Q: What does PBE, from the optical spectrum give for Sc2NF2 [P-3m1] (wavelength: 633, thickness: 10)?
A: The plasma energy of the free electrons is 3.73 eV.

Q: What does r²SCAN+rVV10, from the optical spectrum give for BaAc$_2$Te$_3$S$_3$ [Pmmn]?
A: The plasma energy of the free electrons is 5.21 eV.

Q: What does r²SCAN, from the optical spectrum give for LiMg$_2$Pt$_2$P$_2$ [P-4m2]?
A: The plasma energy of the free electrons is 4.58 eV.

Task: estimate the r²SCAN, from the optical spectrum result for Ag44O15 [P2/m].
Answer: plasma energy of the free electrons 1.45 eV

Q: What does PBEsol, from the optical spectrum give for LiCaGa [Pnma] (wavelength: 350, thickness: 10)?
A: The plasma energy of the free electrons is 3.51 eV.

Q: What does r²SCAN, from the optical spectrum give for Li$_5$Sn$_2$ [R-3m]?
A: The plasma energy of the free electrons is 4.23 eV.

Q: What does r²SCAN, from the optical spectrum give for KBi$_2$Te$_4$ [P4/mmm]?
A: The plasma energy of the free electrons is 7.35 eV.

Q: What does r²SCAN, from the optical spectrum give for SrPtGa [Pnma]?
A: The plasma energy of the free electrons is 3.72 eV.

Q: What does PBEsol, from the optical spectrum give for CsRhPd$_2$Sb$_2$ [P-3m1] (wavelength: 633, thickness: 10)?
A: The plasma energy of the free electrons is 4.31 eV.

Q: What does PBEsol, from the optical spectrum give for LiCaCd$_2$ [Fm-3m] (wavelength: 350, thickness: 10)?
A: The plasma energy of the free electrons is 6.09 eV.

Task: estimate the PBE, from the optical spectrum result for Ta$_2$W$_5$Ru [Fmmm] (wavelength: 633, thickness: 10).
Answer: plasma energy of the free electrons 4.91 eV

Q: What does r²SCAN, from the optical spectrum give for NaPdAg$_6$ [Fm-3m] (wavelength: 633, thickness: 10)?
A: The plasma energy of the free electrons is 6.08 eV.

Q: What does r²SCAN, from the optical spectrum give for Mg$_2$InGa [Pmmm]?
A: The plasma energy of the free electrons is 8.63 eV.

Q: What does r²SCAN, from the optical spectrum give for CuBi [Pmma]?
A: The plasma energy of the free electrons is 4.97 eV.

Task: estimate the PBEsol, from the optical spectrum result for In3TaSe2 [P-6m2] (wavelength: 633, thickness: 10).
Answer: plasma energy of the free electrons 5.25 eV

Q: What does r²SCAN, from the optical spectrum give for Mg$_2$CdIn [I4/mmm]?
A: The plasma energy of the free electrons is 8.07 eV.

Q: What does PBEsol, from the optical spectrum give for TlTaSe$_2$ [P6$_3$/mmc] (wavelength: 633, thickness: 200)?
A: The plasma energy of the free electrons is 3.84 eV.

Task: estimate the r²SCAN+rVV10, from the optical spectrum result for NbAg4S2 [P321].
Answer: plasma energy of the free electrons 3.36 eV

Q: What does r²SCAN, from the optical spectrum give for hexagonal PtSn?
A: The plasma energy of the free electrons is 7.44 eV.

Q: What does r²SCAN, from the optical spectrum give for Sr$_3$Ni$_6$Zn$_2$Ge [P-3m1]?
A: The plasma energy of the free electrons is 4.25 eV.

Q: What does r²SCAN, from the optical spectrum give for Mg4Hg2In2Te [I4/mmm]?
A: The plasma energy of the free electrons is 6.59 eV.

Task: estimate the r²SCAN, from the optical spectrum result for BiReO4 [Cmcm].
Answer: plasma energy of the free electrons 3.69 eV

Task: estimate the r²SCAN, from the optical spectrum result for L12 ScIr$_3$ [Pm-3m].
Answer: plasma energy of the free electrons 6.47 eV

Task: estimate the r²SCAN+rVV10, from the optical spectrum result for Sc$_2$RhBr$_2$ [P-3m1].
Answer: plasma energy of the free electrons 2.20 eV